Computed values

With SG4, we obtain for Cs4TlSb3 (Pmm2, orthorhombic) (remark: doubtful: it includes the strain energy of another functional's geometry) an E_form of -0.32 eV per atom.
Calculations on Hf3VSe8 (R-3m, rhombohedral) with DFT (LDA) (remark: doubtful: it includes the strain energy of another functional's geometry) yield an E_form of -1.10 eV per atom.
Calculations on YGaN2 (P3m1) with PET-OMAD-S (machine-learned potential) yield an E_form of -0.95 eV per atom.
With vdW-DF3-opt1, we obtain for Y2Ag5Si2 (P4/mmm, tetragonal) an E_form of -0.26 eV per atom.
Calculations on GaB3NP3 (Pm, monoclinic) with DFT (LDA) (remark: doubtful: it includes the strain energy of another functional's geometry) yield an E_form of -0.11 eV per atom.
With rev-vdW-DF2, we obtain for V2MoS4Se2 (P-6m2, hexagonal) an E_form of -0.90 eV per atom.
Calculations on Mg2Ti4CN (P-3m1, trigonal) with DFT-r2SCAN yield an E_form of -0.80 eV per atom.
With SCAN, we obtain for NbWGe2Si2 (C2/m) (remark: doubtful: it includes the strain energy of another functional's geometry) an E_form of -0.24 eV per atom.
Calculations on Ca2MgAuN (P4/mmm, tetragonal) with SOGGA yield an E_form of -0.68 eV per atom.
With DFT-r2SCAN, we obtain for Mg4La4Al3CdIn4 (P-43m, cubic) an E_form of -0.34 eV per atom.
Calculations on AuSbTe2 (Amm2, orthorhombic) with r2SCAN+rVV10 (remark: doubtful: it includes the strain energy of another functional's geometry) yield an E_form of -0.05 eV per atom.
Calculations on ilmenite-type ZnGeO3 (R-3, rhombohedral) with DFT-PBEsol yield an E_form of -1.68 eV per atom.
With WC, we obtain for Ag5Pd5Sn2 (Pmmm) (Pmmm order with 33% unlike pairs) (remark: doubtful: it includes the strain energy of another functional's geometry) an E_form of -0.19 eV per atom.
With SCAN, we obtain for wurtzite InSb (P63mc, hexagonal) an E_form of -0.17 eV per atom. Measurements on InSb (F-43m) find a formation enthalpy of -30.5 kJ/mol (298.15 K).
Calculations on Hf3Pd (Pm-3n, cubic) with RPA@r2SCAN yield an E_form of -0.24 eV per atom.
With DFT-HSE06, we obtain for Gd3Pt2AuIn3 (P-62m, hexagonal) an E_form of -1.00 eV per atom.